Calculated properties

tetragonal Pt8Sb in #139; r2SCAN meta-GGA; volume 15.8 Å³ per atom
orthorhombic Ta2CN in #36, (110) slab, 8.2 Å film; HSE06 hybrid DFT; theoretical band gap 0.00 eV
monoclinic tin(II) oxalate in #15; HSE06 hybrid DFT; theoretical widest gap near the Fermi level 3.811 eV; theoretical gap between filled and empty levels 3.811 eV
cubic Ti6CSb2 in #225, (101) slab, 9.6 Å film; r2SCAN meta-GGA; work function 4.02 eV
SrCF in C2/m; vdW-DF3-opt1 (remark: doubtful: it includes the strain energy of another functional's geometry); formation energy -2.11 eV per atom
orthorhombic ordered Si0.5Sn0.5 in #69, (001) slab, 5.5 Å film, hydrogen-capped; HSE12s (remark: doubtful: this k-mesh is coarse for a metal); ionization energy 5.22 eV
orthorhombic InGa3PAs3 in #25, neutral missing P atom (VP), 32-atom cell; vdW-DF-cx (remark: doubtful); net spin moment of the cell 0.442 μB; largest spin moment on one atom 0.080 μB
Sn4Hg2Se2STe3 in Pm; SCAN+rVV10; theoretical band gap 0.51 eV
orthorhombic MoCoP in #62, neutral missing Mo atom (VMo), 24-atom cell, from the pure elements; MACE-MPA-0 (machine-learned potential); formation energy 1.31 eV
hexagonal PtCu3 in #194, (0001) slab, 10.6 Å film; DFT (PBEsol); work function 5.25 eV
delafossite PdCoO2 in #166, neutral interstitial C (C_i), 28-atom cell, from the pure elements; DFT (PBEsol); formation energy 3.65 eV
monoclinic RuCo2Ni3Al6 in #10, Al-site In (InAl) (site 2 of 3), 16.7% In; DFT (PBEsol); density of states within about 0.4 eV of the Fermi level 0.449 states/eV per atom; spin polarisation near the Fermi level 4.27 %; net spin moment of the cell 0.788 μB; largest spin moment on one atom 0.395 μB
tetragonal ordered BaMg0.5Cd0.5 in #123; DFT-LDA; density of states within about 0.4 eV of the Fermi level 0.888 states/eV per atom
Ti3VO6 in R3; DFT (PBEsol); density of states within about 0.4 eV of the Fermi level 0.488 states/eV per atom; spin polarisation near the Fermi level -11.19 %; largest spin moment on one atom 1.350 μB; energy of mixing from V2O3 and Ti2O3 in the R-3c structure -12.74 meV/atom
rhombohedral CsBiSTe in #160, (11-20) slab, 8.7 Å film; DFT (PBEsol); theoretical smallest direct gap 1.607 eV
tetragonal Sr2AuCu3Sn4 in #115, neutral missing Sr atom (VSr), 30-atom cell; DFT (PBEsol); density of states within about 0.4 eV of the Fermi level 0.436 states/eV per atom